interstitial O2 molecule in a-InGaZnO of composition In:Ga:Zn = 2:1:2, site bordering a void, molecular O2 with S = 1 for q = 0, O–Zn bond length 2.36 Å, other O without metal bonds by DFT-r2SCAN (remark: a learned potential made the glass; not checked against measurements, and a related check on crystals missed; one site in one model; in a larger cell the conduction band may take its electrons) -> Ec − ε(-/0) 0.14 eV, Ec − ε(2-/-) -0.09 eV
gas-phase reaction Si(OMe)3(OEt) → Si(OH)(OMe)3 + C2H4 by transition-state theory on ωB97M-V//PBE0-D3(BJ) (remark: not checked against measurements) -> log10[k∞(200 °C)/s⁻¹] -15.6, log10[k∞(300 °C)/s⁻¹] -10.5, log10[k∞(400 °C)/s⁻¹] -6.9
reaction of the HF2⁻ anion with GeH3–SnH3 (model compound for GeSn) that cleaves the Ge–Sn linkage in water, 3 extra explicit H2O, [etchant] = 1 M, direct route, no adduct by LC-ωPBE-D3(BJ)/SMD//B3LYP-D4 (remark: this method missed its lab check) -> Δ‡G at 25 °C (greatest increase from the reactants or any preceding local minimum) 141.7 kJ/mol, log10 of the per-bond transition state theory rate in s⁻¹ at 25 °C in 1 M etchant -12.0
reaction VO(OH)2(g) + e⁻ → VO(OH)⁺(g) + OH⁻(g) + e⁻ by ωB97M-V//ωB97X-D3(BJ) (remark: not checked against measurements) -> thermochemical onset at 0 K 11.03 eV
P on S's site in free-standing monolayer 1T-SnS2 by dielectric-dependent range-separated hybrid r²SCAN (remark: the defect holds the carrier little better than the perfect sheet does; such values missed their lab check) -> ε(+/2+) − Ev 0.56 eV, Ec − ε(+/2+) 3.03 eV, ε(+2/+1) − E_vac -7.47 eV
fluorinated α-Al2O3(0001), with 10.2 F per nm², reaction Al* + 3 F* + HBr(g) → Al vacancy + AlF2Br(g) + HF(g) at a top Al atom (originally bonded to 3 F and 3 O), in a rebuilt form of the surface, 1.37 nm² cell by RPBE//r²SCAN+rVV10 (remark: r2SCAN+rVV10 missed its lab check on which materials etch; the starting site has a lower form; the surface has many rebuilt forms, and lower ones may exist) -> overall reaction energy per removed atom 3.03 eV
amorphous SiO2 bearing 4.1 OH groups per square nanometer, O atom (in C7H8OSi; bonded to C and Si; accepting an H bond from O) of the adsorbed product of the step O-H* + O-SiPh(OMe)2* → (O)2SiPh(OMe)* + MeOH (earlier: SiPh(OMe)3 binds at O-H and loses OMe as MeOH), coverage 0.69 × 10¹⁴ cm⁻² by r²SCAN ΔSCF on r²SCAN+rVV10 geometries (remark: not checked against measurements; one small patch, and a learned potential made the glass; the surface is metastable, as it has a lower form; the product may have lower forms) -> core-level O 1s binding-energy shift (relative to O bonded to C and Si in gaseous SiPh(OMe)3) 0.54 eV, initial-state part of the O 1s shift (relative to O bonded to C and Si in gaseous SiPh(OMe)3) 1.31 eV, final-state (screening) part of the O 1s shift (relative to O bonded to C and Si in gaseous SiPh(OMe)3) -0.77 eV
gas-phase oxidative addition RhCp + H2O → RhHCp(OH) by PBE0-D3(BJ)//ωB97X-D3(BJ) (remark: the same calculation in ωB97M-V missed its lab check on activation energies) -> activation enthalpy at 298 K relative to the separated reactants on the singlet surface 26.9 kJ/mol
the aqueous cleavage of the P-O bond of PO(OH)2-OSi(OH)3 (a cluster model of phosphosilicate glass) by OH⁻, 3 further explicit waters, etchant at 1 mol/L, an alternative to the lowest path found, dissociative path by r²SCAN-D4/SMD//B3LYP-D4 (remark: this method missed its lab check; rough, as a constrained structure stands in for a saddle) -> Δ‡G at 25 °C (greatest increase from the reactants or any preceding local minimum) 131.4 kJ/mol
an O dangling bond (backed by three Hf) with added H near the interface of amorphous HfO2 on monolayer MoS2, 2.0 Å into the amorphous HfO2 from interface 1 by r²SCAN+rVV10 (remark: one site in one model; a lower structure may be missing; not checked against measurements) -> binding energy (positive if bound) relative to interstitial H 5.4 Å into the amorphous HfO2 (Fermi level at mid-gap of monolayer MoS2) 0.08 eV, binding energy (positive if bound) relative to interstitial H 5.4 Å into the amorphous HfO2 (Fermi level at the CBM of monolayer MoS2) 0.08 eV
Ga dangling bond back-bonded to three N atoms near the interface of Si3N4 on the polar faces of GaN, 0.6 Å into the GaN from interface 1, the Ga face, (0001), of GaN against Si3N4, total charge 0, reaction: Ga-H + HF → Ga-F + H2 by DFT-r2SCAN (remark: one path at one site in one model; a doubtful saddle; no saddle lies above both ends; not checked against measurements) -> transition-state energy relative to the isolated neutral passivated site and gas-phase HF 1.57 eV
the gas-phase reaction SbH2(NEt2) → SbH2 + NEt2 by a collision-limit estimate on r²SCAN-D4//PBE0-D3(BJ) (remark: not checked against measurements) -> log10(k∞,max/s⁻¹) at 200 °C -0.4, log10(k∞,max/s⁻¹) at 300 °C 2.9, log10(k∞,max/s⁻¹) at 400 °C 5.2
surface reaction Ta((CH3)3CNH2)(NH)(ads) → Ta(NH)(ads) + (CH3)3CNH2(ads) on N-terminated ε-TaN(10-11) by r²SCAN+rVV10//rev-vdW-DF2 (remark: this method puts whole depositions too far uphill) -> ΔrE for separately adsorbed species -0.17 eV
the gas-phase ion-pair formation e⁻ + SiMe3(nPr) → SiMe2(nPr)⁺ + CH3⁻ + e⁻ by r²SCAN-D4//ωB97X-D3(BJ) (remark: not checked against measurements) -> thermochemical onset at 0 K 9.86 eV
the reaction Hf(NH)Cl3* → HfNCl3* + H* on Hf/N-terminated HfN(100) by harmonic transition-state theory on rev-vdW-DF2 (remark: this method missed its lab check on barriers; the program warned about an electronic state) -> log10 of the forward rate coefficient in s⁻¹ at 200 °C -5.2, log10 of the forward rate coefficient in s⁻¹ at 300 °C -2.1, log10 of the forward rate coefficient in s⁻¹ at 400 °C 0.2, log₁₀(k_−1/s⁻¹), reverse step, per site with θ = 1 for each reacting adsorbate, T = 300 °C 0.6
β-Si3N4 (P63/m), C on N's site next to P on Si's site, charge +1, spin 1/2, on the N site with 3 Si at a mean 1.73 Å, about Cs symmetry, nucleus: N with 3 Si at 1.73 to 1.75 Å, 2.82 Å from the atom with the most spin, mean of 2 alike by r²SCAN on HSE06 geometries (remark: in a test radical the isotropic part was over 25% off the all-electron value) -> ¹⁴N isotropic hyperfine coupling constant 9.09 MHz, axial part b of the ¹⁴N hyperfine interaction (A∥ = a_iso + 2b) 4.32 MHz
CH2CN(ads) on (Ni,Si)-terminated NiSi(111) (Si precoverage = 13.0 atoms/nm²), slab area 1.16 × 10⁻¹⁴ cm² per cell by RPBE//rev-vdW-DF2 (remark: the same calculation in rev-vdW-DF2 missed its lab check on clean surfaces) -> E_form (ref. CH4(g), NH3(g), H2(g)) 3.18 eV, ΔE_ads relative to the clean surface (positive = weaker adsorption) 0.06 eV
germanium (Fd-3m, #227), Ge-site Sb impurity at the 90-degree Shockley partial dislocation, Burgers vector 1/6⟨112⟩, line along ⟨110⟩, glide plane (111), core structure: glide set, with the double-period reconstruction, one defect per 16.1 Å of line by dielectric-dependent r²SCAN hybrid on r²SCAN geometries (remark: the same calculation in r2SCAN missed its lab check in Si; an electronic state is unsure) -> segregation energy to the dislocation for charge state +1, sign chosen so that positive means attraction 0.23 eV
an isolated pair of neutral H and Sn atoms, lowest electronic state found, relative to the separate atoms by scalar-relativistic r²SCAN (remark: not checked against measurements) -> interaction energy at a separation of 0.05 Å 9349.9 eV, interaction energy at a separation of 0.07 Å 5837.4 eV, interaction energy at a separation of 0.1 Å 3391.3 eV, interaction energy at a separation of 0.125 Å 2343.4 eV, interaction energy at a separation of 0.15 Å 1706.6 eV, interaction energy at a separation of 0.2 Å 1014.8 eV
interstitial oxygen in amorphous indium gallium zinc oxide (In:Ga:Zn = 10:1:1), O_a–O_b peroxo species when q = 0, r(O_a–In) = 2.23, 2.25 Å, r(O_b–Zn) = 1.97 Å, r(O_b–In) = 2.26, 2.41 Å by HISS (remark: a learned potential made the glass; not checked against measurements, and a related check on crystals missed; a single hole may be bound too weakly; one site in one model) -> Ec − ε(-/0) 0.49 eV, Ec − ε(2-/-) 1.06 eV, ε(-/0) − Ev 2.49 eV, ε(2-/-) − Ev 1.92 eV
wurtzite-structure AlN with 16.7% of its cation sites occupied by In, (0001) monodomain film, in-plane biaxial strain +2%, a single quasi-random Al40In8N48 configuration by DFT-PBEsol (remark: not checked against measurements) -> piezoelectric tensor component e33 1.78 C/m2, piezoelectric tensor component e31 -0.51 C/m2, piezoelectric tensor component e15 -0.25 C/m2, e31,eff of a substrate-clamped thin film -1.13 C/m2
wurtzite-structure AlN with 16.7% of its cation sites occupied by B, film orientation (0001), biaxial strain -3%, one Al40B8N48 SQS, switching path: uniform, via layered hexagonal by DFT-r2SCAN (remark: the same calculation in r2SCAN+rVV10 missed its lab check; real films switch at far lower fields) -> intrinsic coercive field from the maximum slope of the switching path, forward 48.3 MV/cm, ideal coercive field from the steepest point of the switching energy profile, backward 47.4 MV/cm
gas-phase dissociative ionization e⁻ + Sn(OtBu)2 → Sn(OtBu) + OtBu⁺ (rearranged) + 2 e⁻ by B2GP-PLYP-D3(BJ)//ωB97X-D3(BJ) (remark: not checked against measurements) -> thermochemical onset at 0 K 9.49 eV
amorphous indium zinc oxide with an atomic In:Zn ratio of 1:1, O atom (bonded to 2 In and 2 Zn at 1.99 to 2.42 Å), sample 2, generated by quenching, no defect introduced by LAK on r²SCAN geometries (remark: such values missed their lab check; a learned potential made the glass) -> ¹⁷O quadrupolar coupling constant C_Q 2.57 MHz
two-atom system of uncharged Fe and La in free space, most stable electronic state found, E = 0 for the dissociated atoms by scalar-relativistic MP2 (remark: not checked against measurements) -> interaction energy at a separation of 1 Å 133.1 eV, interaction energy at a separation of 1.1 Å 77.47 eV, interaction energy at a separation of 1.2 Å 44.28 eV
amorphous multicomponent oxide with In, Ga and Zn cations in a mole ratio of 1:1:4, Ga atom (bonded to 4 O; 3.48 Å from the defect) at an O vacancy (charge +2; the missing O was bonded to 1 In, 1 Ga and 2 Zn; nearest metals Zn at 1.7 Å, Zn at 2.1 Å, Ga at 2.3 Å, In at 2.7 Å and Zn at 3.1 Å) by DFT-r2SCAN (remark: not checked against measurements; a learned potential made the glass; without the cell's charged background, about 0.2 eV higher per unit of positive charge; with the core hole its sign may differ) -> initial-state ΔBE(Ga 1s) vs. the Ga mean in the defect-free film 0.58 eV, defect-induced initial-state shift in the Ga 1s binding energy of the same atom 0.15 eV
P42/nmc-phase HfO2 whose cation sites are 3.12% Al and whose anion sites are 1.56% F, zero pressure, one Hf31AlO63F SQS by DFT-PBEsol (remark: not checked against measurements; the tetragonal cell is distorted, and is tetragonal only on average) -> calculated E_gap (counting any defect levels) 4.46 eV
dimerized Si0.5Ge0.5(100)-(2×1) with all dimer atoms singly capped by hydrogen, etch step (*Ge)2Si(OH)2 + H2O(g) → (*Ge)Si(OH)3 + *GeH (H2O breaking the Si-Ge back bond; once the site has reacted with 1 H2O), central Si with r(Si–O) = 1.64, 1.65 Å and r(Si–Ge) = 2.38, 2.39 Å before reaction, scissile bond 2.38 Å, A_cell = 1.22 nm² by transition-state theory on HSE06-D3(BJ)//r²SCAN+rVV10 (remark: r2SCAN+rVV10 missed its lab check on barriers; one random arrangement of the alloy) -> log10 of the reaction rate per free site in s⁻¹ from the gas phase at 1 Torr and 25 °C -10.7, log10 of the reaction rate per free site in s⁻¹ from the gas phase at 1 Torr and 250 °C -5.4, log10 of the reaction rate per free site in s⁻¹ from the gas phase at 1 Torr and 600 °C -2.5, base-10 logarithm of the first-order rate constant in s⁻¹ for reaction of the adsorbed reactant at 25 °C -7.0, base-10 logarithm of the first-order rate constant in s⁻¹ for reaction of the adsorbed reactant at 250 °C 1.1, base-10 logarithm of the first-order rate constant in s⁻¹ for reaction of the adsorbed reactant at 600 °C 5.4
amorphous ZrO2 on an amorphous SiO2 substrate, Zr atom (bonded to 6 O at 1.97 to 2.38 Å; 2.8 Å into the amorphous ZrO2 from the interface) in a stack by HSE06 ΔSCF (remark: atoms' shifts narrowly missed their lab check; one small model of the interface) -> Zr 3d XPS peak shift towards higher binding energy from the average position inside the amorphous ZrO2 0.21 eV
bare tetragonal W2N(001), of the β-Mo2N type, surface W atom (bonded to 3 N; 2.2 Å below the surface's top heavy atom; one of 16 alike) by r²SCAN+rVV10 (remark: the surface is metastable, as it has a lower form) -> smallest bonded W–N distance 2.14 Å, maximum bond distance r_max(W–N) 2.21 Å
moly disilicide (I4/mmm, #139), Ge on the Mo site (GeMo) by DFT-r2SCAN (remark: not checked against measurements; may not be converged with the cell's size) -> formation energy above that of the most favorable Ge site, at the Mo-rich extreme where the formation energy of a native defect falls to zero 9.13 eV, formation energy above that of the most favorable Ge site, at the Si-rich extreme where the formation energy of a native defect falls to zero 0.27 eV, ΔEf relative to the most stable Ge site (midpoint chemical potentials) 4.70 eV
InGaZnO4 in a low-density amorphous state at 5.24 g/cm³, Zn atom (bonded to 4 O; 2.73 Å from the defect) at interstitial H (charge +1; as a hydroxyl; nearest metals In at 2.6 Å, Zn at 2.7 Å, Zn at 2.7 Å, Zn at 2.7 Å and Ga at 3.3 Å) by LAK on r²SCAN geometries (remark: such values missed their lab check; a learned potential made the glass) -> ⁶⁷Zn NQCC (C_Q) 33.0 MHz